First-principles data

Crystal; Symmetry; Case; Functional; Lowest optical phonon at the zone centre (negative if imaginary) [cm⁻¹]
VFe₂Al; Fm3̄m, No. 225; biaxial ε∥ = -1%, (001) plane; PET-OMat-S (machine-learned potential); 238.1
TiMnPtAl; F4̄3m, No. 216; -; PET-OMat-S (machine-learned potential); 216.8